DFT results

Ni2Rh3Pt4 [C2/m] by r²SCAN -> elastic stiffness constant C11 361 GPa, elastic stiffness constant C12 198 GPa, elastic stiffness constant C13 143 GPa, elastic stiffness constant C22 338 GPa, elastic stiffness constant C23 198 GPa, elastic stiffness constant C33 385 GPa
Mg2SnVO6 [P1] by r2SCAN+U -> elastic stiffness constant C45 4.9 GPa, elastic stiffness constant C46 -2.0 GPa, elastic stiffness constant C56 6.2 GPa
CaAg2In2 [C2/m] by r²SCAN -> elastic stiffness constant C46 1.0 GPa
ordered In1.75Ga0.25O3 [C2/c] by r²SCAN -> elastic stiffness constant C11 266 GPa, elastic stiffness constant C12 129 GPa, elastic stiffness constant C13 128 GPa, elastic stiffness constant C22 261 GPa, elastic stiffness constant C23 126 GPa, elastic stiffness constant C33 258 GPa